| crystal | case | method | remark | quadrupole coupling C_Q of ²H [MHz] | field-gradient asymmetry η |
|---|---|---|---|---|---|
| amorphous In-Ga-Zn oxide (In:Ga:Zn = 3:1:1) | H atom (neighbours In at 2.02 Å (which has 4 O), In at 2.04 Å (4 O), In at 2.33 Å (5 O); nearest O at 2.53 and 2.58 Å) at an O vacancy holding one H (charge +1; as H on metal; the missing O was bonded to 4 In; nearest metals In at 2.1 Å, In at 2.3 Å, In at 2.3 Å, In at 2.5 Å and In at 3.1 Å) | r²SCAN | such values missed their lab check, which had only other elements; a learned potential made the glass | -0.023 | 0.82 |
| amorphous In-Ga-Zn oxide (In:Ga:Zn = 2:3:1) | H atom (of a hydroxyl; nearest O at 0.978 and 2.13 Å; its O has In at 2.23 Å (which has 4 O), In at 2.28 Å (6 O), In at 2.40 Å (6 O)) at an O vacancy holding two H (charge +2; as one H on metal and a hydroxyl; the missing O was bonded to 2 In and 1 Ga; nearest metals Ga at 1.8 Å, In at 2.1 Å, In at 2.5 Å, Ga at 2.9 Å and Zn at 3.1 Å) | HSE06 on r²SCAN geometries | such values missed their lab check, which had only other elements; a learned potential made the glass | 0.262 | 0.04 |